{"compound": "trigonal In4P3As", "space_group": "No. 156", "system": "neutral P-on-As antisite, 32-atom cell, μi = μi(pure element)", "method": "PET-MAD-S 1.6 (machine-learned potential)", "formation energy [eV]": -0.03}